crystal	case	method	remark	result
clean (100) surface of TiN	reaction [C6H4N3]* + Ru(EtCp)2 → EtCp* + [C6H4N3]Ru(EtCp)* (Ru(EtCp)2 = bis(ethylcyclopentadienyl)ruthenium) at a full inhibitor layer of benzotriazole (bound by benzotriazole → C6H4N3* + ½ H2; 5.0 per nm²), less one molecule per cell,, A = 1.78 nm², P = 10 Pa	transition-state theory on optB88-vdW//r2SCAN+rVV10	not checked against measurements; from a constrained structure, not a true saddle; with estimated vibrations	base-10 logarithm of the unimolecular rate constant from the adsorbed state in s⁻¹ at 250 °C -75.7
NO* dissociation to N* and O* on the Al-terminated Al3Ta(110) surface	-	harmonic transition-state theory on optB88-vdW//rev-vdW-DF2	the same calculation in rev-vdW-DF2 missed its lab check on barriers	log₁₀ of the forward rate constant kf (s⁻¹) at 200 °C 10.6; log₁₀ of the forward rate constant kf (s⁻¹) at 300 °C 11.0; log₁₀ of the forward rate constant kf (s⁻¹) at 400 °C 11.3; 300 °C reverse rate constant per site at unit coverages, log10(k/s⁻¹) -17.9
reaction CH3C(O)CHC(CH2)O* + O* → CH2C(O)CHC(CH2)O* + OH* on the Co(0001) surface	-	rev-vdW-DF2	the barrier may be too low, as DFT didn't follow the whole path	length of the breaking C-H bond in the transition state 1.61 angstrom; H-O separation at the saddle point for the nascent bond 1.09 angstrom; magnitude of the imaginary frequency at the transition state in the rigid-slab approximation 241 1/cm; Bader charge on the adsorbate in the transition state (net) -1.96 e; zero-point energy correction to the forward activation energy -0.10 eV
formation of cyclo[CH2CHCHCHCHCH]* and H* from 1,3-cyclohexadiene adsorbed on Ir(211)	chd: 1,3-cyclohexadiene	rev-vdW-DF2	-	length of the breaking C-H bond in the transition state 1.39 angstrom; magnitude of the imaginary frequency at the transition state in the rigid-slab approximation 545 1/cm; Bader charge on the adsorbate in the transition state (net) 0.03 e; zero-point energy correction to the forward activation energy -0.15 eV
PhSH adsorbed on amorphous SiO2 with 2.1 OSiMe3 and 2.1 OH per nm²	not dissociated, surface concentration 0.69E14 cm-2	r2SCAN+rVV10	one small patch, and a learned potential made the glass	q_ads (Bader, net) 0.05 e; adsorption-induced change in vacuum level, ΔE_vac -0.18 eV
[Au(OH)(H2O)]⁰(aq)	linear coordination, spin singlet	ωB97M-V/SMD//B3LYP-D4 with no outer waters	-	Au IAO atomic charge 0.50 e; total IAO partial charge of the H₂O ligand 0.17 e; partial charge on the hydroxide ligand from intrinsic atomic orbital analysis -0.67 e; partial charge on the most positive H atom from intrinsic atomic orbital analysis 0.450 e
amorphous 3:1:2 indium-gallium-zinc oxide	Ga atom (neighbours O at 1.84, 1.84, 1.87 and 1.87 Å; nearest metal Zn at 2.86 Å; 3.72 Å from the defect) at interstitial H (charge +1; as a hydroxyl; nearest metals Zn at 2.3 Å, Zn at 2.3 Å, Zn at 2.5 Å, In at 2.6 Å and In at 2.7 Å)	DFT (r2SCAN)	such values missed their lab check; a learned potential made the glass	⁷¹Ga NMR quadrupolar coupling parameter C_Q 10.9 MHz; EFG tensor asymmetry 0.31
GaN (P63mc) with Be on 6.25% of the Ga sites (2.7×10²¹ cm⁻³)	periodic array of neutral dopants, at the undoped r2SCAN lattice, no spin-orbit coupling	HSE06 on r2SCAN geometries	not checked against measurements	VBM shift upon doping, with host-core alignment 0.273 eV; unfolded weight at the valence band edge Ev 91 %; Be character of the VBM 0.9 %; ΔE_CBM (doped minus undoped, host cores aligned) 0.169 eV; conduction-band-edge spectral weight after doping 99 %; Be contribution to the conduction band minimum 0.9 %